Calculated properties

transition-state theory on rev-vdW-DF2//r2SCAN+rVV10 (no better than guessing on published processes) predicts that the initial uptake of MoOF4 after the inhibitor aniline (100 Pa; a layer with a one-molecule gap in each cell wherever it stays) on bare TiN(100) versus amorphous SiO2 with 4.1 OH per nm² (precursor at 10 Pa) (remark: this method missed its lab check on sticking probabilities; first steps on ideal surfaces, not a film's selectivity; one patch of a glass that a learned potential made; the slab has a lower form; this approach missed its lab check on selectivity; uptake on TiN(100) may be too high) has a lg of the uptake rate on TiN(100) relative to that on SiO$_2$, at 250 °C of 0.7, a lg of the uptake rate on TiN(100) relative to that on SiO$_2$, at 400 °C of 1.5 and a lg of the uptake rate on TiN(100) relative to that on SiO$_2$, at 550 °C of 2.1.